DFT results

Calculations on CaIn4NaNi4 (space group P-1, No. 2) with hybrid DFT (HSE06) yield an E_form of -0.1 eV/atom.